First-principles data

The (001) surface of GeO2 in C2/m (19.6 Å film) was studied in HISS (remark: doubtful: it includes the strain energy of another functional's geometry), where its surface energy γ equals 0.67 J/m^2.